Simulation summary

We ran PET-OMAD-S (machine-learned potential) on BaH$_6$Mg$_2$ (P4/mmm, No. 123) and found that its shear modulus (Hill average) is 21.92 GPa, its Young's modulus (Hill average) is 55.89 GPa, its elastic constant C11 is 75.46 GPa, its elastic constant C12 is 13.34 GPa, its elastic constant C13 is 28.94 GPa and its elastic constant C33 is 82.35 GPa.
We ran PET-OMat-S (machine-learned potential) on Pd$_2$Tl$_3$ (P$\bar{3}$m1, No. 164) and found that its shear modulus (Hill average) is 14.47 GPa, its Young's modulus (Hill average) is 40.25 GPa, its elastic constant C11 is 77.05 GPa, its elastic constant C12 is 57.55 GPa, its elastic constant C13 is 44.92 GPa and its elastic constant C33 is 107.6 GPa.
We ran PET-OMat-S (machine-learned potential) on NbTiZnIn (P4mm) and found that its shear modulus (Hill average) is 55.18 GPa, its Young's modulus (Hill average) is 142.8 GPa, its elastic constant C11 is 205.6 GPa, its elastic constant C12 is 57.03 GPa, its elastic constant C13 is 88.00 GPa and its elastic constant C33 is 163.0 GPa.
We ran MACE-MPA-0 (machine-learned potential) on CuPdSc$_2$ (P4/mmm, No. 123) and found that its shear modulus (Hill average) is 38.86 GPa, its Young's modulus (Hill average) is 101.7 GPa, its elastic constant C11 is 130.1 GPa, its elastic constant C12 is 67.71 GPa, its elastic constant C13 is 64.77 GPa and its elastic constant C33 is 142.1 GPa.
We ran PBEsol on AgBa$_2$N (R3m, No. 160) and found that its shear modulus (Hill average) is 13.38 GPa, its Young's modulus (Hill average) is 35.48 GPa, its elastic constant C11 is 45.68 GPa, its elastic constant C12 is 29.46 GPa and its elastic constant C13 is 22.09 GPa.
When IBrCl2 (P-1) is calculated with rVV10, the shear modulus (Hill average) is 6.14 GPa, the Young's modulus (Hill average) is 16.14 GPa and the Poisson's ratio (Hill average) is 0.314.
When Cd3ZnIn2 (P4/mmm) is calculated with PET-OMat-S (machine-learned potential) (remark: doubtful: it relaxed to a cell whose proportions differ from the given one's by over 8%), the shear modulus (Hill average) is 2.48 GPa, the Young's modulus (Hill average) is 7.28 GPa, the elastic constant C11 is 38.87 GPa, the elastic constant C12 is 36.23 GPa, the elastic constant C13 is 33.81 GPa and the elastic constant C33 is 42.87 GPa.
When NbO$_4$Tl (P2/c, No. 13) is calculated with vdW-DF2, the shear modulus (Hill average) is 39.94 GPa, the Young's modulus (Hill average) is 107.4 GPa, the Poisson's ratio (Hill average) is 0.345, the longitudinal speed of sound in a polycrystal is 4.859 km/s and the transverse speed of sound in a polycrystal is 2.366 km/s.
When BaSrMgIn (F-43m) is calculated with PET-OMat-S (machine-learned potential), the shear modulus (Hill average) is 14.24 GPa, the Young's modulus (Hill average) is 35.37 GPa, the elastic constant C11 is 33.36 GPa, the elastic constant C12 is 17.63 GPa, the elastic constant C44 is 21.17 GPa and the Poisson's ratio (Hill average) is 0.242.
When N$_2$ScV$_2$ (Immm, No. 71) is calculated with MACE-MPA-0 (machine-learned potential), the shear modulus (Hill average) is 87.67 GPa, the Young's modulus (Hill average) is 224.2 GPa, the Poisson's ratio (Hill average) is 0.279, the longitudinal speed of sound in a polycrystal is 7.526 km/s, the transverse speed of sound in a polycrystal is 4.170 km/s and the elastic Debye temperature is 612.4 K.
When Cr$_3$V (Immm, No. 71) is calculated with MACE-MPA-0 (machine-learned potential), the shear modulus (Hill average) is 101.6 GPa, the Young's modulus (Hill average) is 266.2 GPa, the Poisson's ratio (Hill average) is 0.310, the longitudinal speed of sound in a polycrystal is 7.223 km/s, the transverse speed of sound in a polycrystal is 3.792 km/s and the elastic Debye temperature is 549.1 K.
When Hf4InAl (P-6m2) is calculated with MACE-MPA-0 (machine-learned potential), the shear modulus (Hill average) is 53.01 GPa, the Young's modulus (Hill average) is 138.0 GPa, the elastic constant C11 is 177.8 GPa, the elastic constant C12 is 102.0 GPa, the elastic constant C13 is 61.12 GPa and the elastic constant C33 is 240.0 GPa.
We ran MACE-MPA-0 (machine-learned potential) on InLaTe2 (R3m) and found that its shear modulus (Hill average) is 11.74 GPa, its Young's modulus (Hill average) is 30.07 GPa, its elastic constant C11 is 41.17 GPa, its elastic constant C12 is 15.34 GPa, its elastic constant C13 is 11.33 GPa and its elastic constant C33 is 47.30 GPa.
When Al$_6$As$_2$P$_3$Sb (P3m1, No. 156) is calculated with PBEsol, the shear modulus (Hill average) is 38.50 GPa, the Young's modulus (Hill average) is 98.49 GPa, the elastic constant C11 is 131.2 GPa, the elastic constant C12 is 51.03 GPa and the elastic constant C13 is 38.12 GPa.
When ordered Hg$_{0.5}$Cd$_{0.5}$Se$_{0.75}$Te$_{0.25}$ (Pm, No. 6) is calculated with SevenNet-l3i5 (machine-learned potential), the shear modulus (Hill average) is 11.20 GPa, the Young's modulus (Hill average) is 30.70 GPa, the Poisson's ratio (Hill average) is 0.370, the longitudinal speed of sound in a polycrystal is 2.906 km/s, the transverse speed of sound in a polycrystal is 1.319 km/s and the elastic Debye temperature is 139.5 K.
When MoTaNbAl9 (Fmm2) is calculated with MACE-MPA-0 (machine-learned potential), the shear modulus (Hill average) is 99.56 GPa, the Young's modulus (Hill average) is 246.1 GPa, the Poisson's ratio (Hill average) is 0.236, the longitudinal speed of sound in a polycrystal is 7.176 km/s, the transverse speed of sound in a polycrystal is 4.219 km/s and the elastic Debye temperature is 562.6 K.